Calculated properties

compound & system & functional & remark & result \\
\hline
(001)-(2×1) surface of Si, clean away from the reaction site & reaction BH* → B* + H* (decomposition of an adsorbed fragment; the group's H moves to a surface Si atom that is bonded to its site) bridging neighbouring atoms of two dimers in one row (Si and Si), surface cell area 2.36 nm² & r2SCAN+rVV10 & not checked against measurements; a state with two lone dangling bonds may have a lower, spin-polarized form; its electronic state is in doubt; the surface rearranged as it relaxed & reaction energy 0.45 eV \\
bare Ru(0001) & reaction CoCp2 → C10H9Co* + H* (by C-H scission; CoCp2 = bis(cyclopentadienyl)cobalt), 1.01 nm² cell & r2SCAN+rVV10 & not checked against measurements & reaction energy (from the separated reactants to the adsorbed products) -2.55 eV \\
amorphous SiO2 with 4.1 OH per nm² & reaction O-H* + O-HfBr3* → (O)2HfBr2* + HBr (later ligand exchange; following O-H* + HfBr4 → O-HfBr3* + HBr; the grafted Hf is bonded to one O and one OH of the surface), 1.45 nm² cell & r2SCAN+rVV10 & not checked against measurements; one patch of a glass that a learned potential made & reaction energy (to the separated products) 0.90 eV; reaction energy (to the separated products, at the best site found) 0.82 eV; reaction energy (to the adsorbed products, before desorption) 0.46 eV; desorption energy of the gaseous product 0.44 eV \\
elementary step HBr* + O* → OH* + Br* on tetragonal MoSi2(112) with Si termination & - & rev-vdW-DF2 & not checked against measurements & reaction energy (each species adsorbed separately) -1.71 eV \\
dissociation of adsorbed AlH(acac) into adsorbed AlH and adsorbed acac on Al/Ir-terminated IrAl(110) & acac: acetylacetonate & rev-vdW-DF2 & this method puts whole depositions too far uphill; a bond is so stretched that an adsorbate may be little more than its pieces & reaction energy (each species adsorbed separately) 1.48 eV \\
O atom transfer from adsorbed MoOBr2 to the Si-terminated Mo3Si(110) surface, leaving MoBr2* & - & optB88-vdW//rev-vdW-DF2 & this method puts whole depositions too far uphill & reaction energy (each species adsorbed separately) 0.12 eV \\
reaction Al(C2H5)3* + TiCpCl3* → Al(C2H5)3Cl* + TiCpCl2* on Al-terminated γ-TiAl(110) & - & rev-vdW-DF2 & this method puts whole depositions too far uphill & reaction energy (each species adsorbed separately) -0.84 eV \\
surface reaction SiFCH3(ad) → CH3(ad) + SiF(ad) on Si-terminated TiSi2(021) (C49 phase, axis order a < c < b) & - & r2SCAN+rVV10//rev-vdW-DF2 & not checked against measurements & reaction energy (each species adsorbed separately) -0.45 eV \\
hydroxylated m-ZrO2(-111), bridging OH coverage 4.5 nm⁻² & reaction O-H* + HfCp2Cl2 → O-Hf(C5H5)2Cl* + HCl (HfCp2Cl2 = dichlorobis(cyclopentadienyl)hafnium), 1.33 nm² surface unit cell & ωB97M-V//r2SCAN+rVV10 & not checked against measurements & reaction energy (from the separated reactants to the separated products) -0.71 eV \\
a-TiO2 (4.1 OH/nm²) & reaction O-H* + Hf(NMe2)4 → O-Hf(NMe2)3* + HNMe2 (Hf(NMe2)4 = tetrakis(dimethylamido)hafnium) at a full inhibitor layer of pyridine (bound by pyridine + H* → C5H6N*; 1.4 per nm²), 1.46 nm² surface unit cell & rev-vdW-DF2//r2SCAN+rVV10 & not checked against measurements; includes a rearrangement of the surface; one patch of a glass that a learned potential made; the reference layer relaxed to a lower form & reaction energy (from the separated reactants to the adsorbed products) -1.93 eV; reaction energy (from the separated reactants to the separated products) -1.29 eV \\
reaction NbCp(CO)4* → Nb(CO)4* + (Cp)* on Si-terminated NbSi2(10-12) & - & RPBE//rev-vdW-DF2 & this method puts whole depositions too far uphill; the surface itself rearranges & reaction energy (each species adsorbed separately) -0.73 eV \\
the reaction cyclo[C(CC)CCH(O)CHCHCH]* + O* → cyclo[C(CC)CCH(O)CCHCH]* + OH* on Mo(111) & - & optB88-vdW//rev-vdW-DF2 & not checked against measurements & reaction energy (each species adsorbed separately) 1.07 eV \\
amorphous Si3N4 film surface with NH2 and NH site densities of 4.3 and 4.3 nm⁻², respectively & reaction [C5H7O2]* + Ru(chd)(CO)3 → [C5H7O2]Ru(chd)(CO)2* + CO (Ru(chd)(CO)3 = tricarbonyl(1,3-cyclohexadiene)ruthenium) at a full inhibitor layer of acetylacetone (enol) (bound by Hacac + NH2* → C5H7O2* + NH3; 3.4 per nm²), 1.16 nm² surface unit cell & optB88-vdW//r2SCAN+rVV10 & not checked against measurements; its edge-sharing tetrahedra may be unusually reactive; one patch of a glass that a learned potential made; the slab has a lower form & reaction energy (from the separated reactants to the adsorbed products) 0.39 eV; reaction energy (from the separated reactants to the separated products) 0.63 eV \\
the reaction CH3NCH* → CH3* + HCN* on Si/Ti-terminated Ti5Si3(0001) & - & optB88-vdW//rev-vdW-DF2 & not checked against measurements; the program warned about an electronic state; its magnetic state may differ from rev-vdW-DF2's & reaction energy (each species adsorbed separately) -1.74 eV \\
O atom transfer from adsorbed CH3CO to the Al-terminated RuAl(100) surface, leaving CH3C* & - & optB88-vdW//rev-vdW-DF2 & not checked against measurements & reaction energy (each species adsorbed separately) 0.09 eV \\
amorphous MgSiO3 & reaction Si-O + H2O → Si-OH + H-O of one molecule with one Si-O bond, lowest found in a search over such bonds & r2SCAN on r2SCAN+rVV10 geometries & the same calculation in r2SCAN+rVV10 missed its lab check on reaction energies; a learned potential made the glass; the search is unsure in glasses with a metal & reaction energy (from the free gas and the empty glass, negative if favourable) -0.75 eV \\
CH3C(CH2)CCH* → CH2C(CH2)CCH* + H* on Ru/Si-terminated RuSi(110) with the CsCl structure & - & RPBE//rev-vdW-DF2 & not checked against measurements & reaction energy (each species adsorbed separately) 0.88 eV \\
HfO2 (amorphous) & reaction Hf-O + HCl → Hf-Cl + H-O of one molecule with one Hf-O bond, 3-bond average, typical sites & PBE0-D3(BJ) on r2SCAN+rVV10 geometries & the same calculation in r2SCAN+rVV10 missed its lab check on reaction energies; a learned potential made the glass; the search is unsure in glasses with a metal; many such bonds gave no path; at some sites the attacked bond doesn't fully break; at some sites it includes a lasting rearrangement of the glass & reaction energy (from the free gas and the empty glass, negative if favourable) 1.55 eV \\
amorphous Si2N2O (1.7 NH2/nm², 3.4 OH/nm², 3.4 NH/nm²) & reaction N-H* + Hf(NEtMe)4 → N-Hf(NEtMe)3* + HNEtMe (Hf(NEtMe)4 = tetrakis(ethylmethylamido)hafnium), 1.18 nm² surface unit cell & r2SCAN+rVV10 & not checked against measurements; its edge-sharing tetrahedra may be unusually reactive; one patch of a glass that a learned potential made; the gaseous product is hardly bound there; the slab has a lower form & reaction energy (from the separated reactants to the adsorbed products) -1.11 eV \\
reaction step Ta(NH)I(ad) → Ta(HI)N(ad) over ε-TaN(10-11) with nitrogen termination & - & r2SCAN+rVV10//rev-vdW-DF2 & this method puts whole depositions too far uphill & reaction energy (each species adsorbed separately) 2.31 eV \\
the reaction Al(CH3CH(CH2)CH3)Br* → AlBr* + CH3CH(CH2)CH3* on Al-terminated Al3Ti(110) & - & RPBE//rev-vdW-DF2 & this method puts whole depositions too far uphill & reaction energy (each species adsorbed separately) 0.38 eV \\
reaction H2* → 2 H* on Mo/N-terminated β-Mo2N(001) & - & RPBE//rev-vdW-DF2 & not checked against measurements & reaction energy (each species adsorbed separately) -0.26 eV \\
the reaction Ir(EtCp)(chd)* + O* → Ir(cyclo[C(CHCH3)CHCHCHCH])(chd)* + OH* on Ir(211) & chd: 1,3-cyclohexadiene & r2SCAN+rVV10//rev-vdW-DF2 & this method puts whole depositions too far uphill & reaction energy (each species adsorbed separately) -0.98 eV \\
elementary step CNH2* → NH2* + C* on Al3Ta(110) with Al termination & - & RPBE//rev-vdW-DF2 & not checked against measurements & reaction energy (each species adsorbed separately) -0.65 eV \\